Computed values

Co2 Nb1 Ti3 [No. 123] was studied in PBEsol, where its energy of formation equals -0.27 eV per atom.

Within LDA, Ge1 Mn2 W1 [No. 123] is found to have an energy of formation of -0.08 eV per atom.